compound	system	functional	remark	result
H-capped silicon (100)-(2×1) surface, one H on each atom of the dimers	reaction SiH3(NSi2H6) → SiH3* + NSi2H6* (opening one of the surface's Si-Si bonds), 1.18 nm² cell	r²SCAN+rVV10	-	length of the new Si-Si bond in the product 2.34 Å; length of the new N-Si bond in the product 1.74 Å
Si0.5Ge0.5(001)-(2×1):H, with the reaction site excluded from the H coverage	reaction SiHCl3(g) → SiHCl2* + Cl* (dissociative adsorption) at the two atoms of one dimer (bare Si and bare Si), 2.46 nm² cell	r²SCAN+rVV10	one random arrangement of the alloy	length of the new Si-Si bond in the product 2.33 Å; length of the new Cl-Si bond in the product 2.08 Å
clean Si(001)-2×1 with a single C atom at the nearest non-bonded equivalent surface site	reaction SiH3CH3(g) → SiH2CH3* + H* (dissociative adsorption) at the two atoms of one dimer (bare Si and bare Si), 2.36 nm² cell	r²SCAN+rVV10	-	length of the new Si-Si bond in the product 2.34 Å; length of the new H-Si bond in the product 1.49 Å